{"compound": "ScYO3", "space_group": "R3c, #161", "method": "MACE-MPA-0 (machine-learned potential)", "V/N [Å³ per atom]": 13}